When a substitutional Re impurity at the Zr site (Re_Zr) in cubic zirconium vanadate (Pa-3) (1/4 substitution) is calculated with PBEsol (remark: doubtful), the substitution energy is 6.09 eV.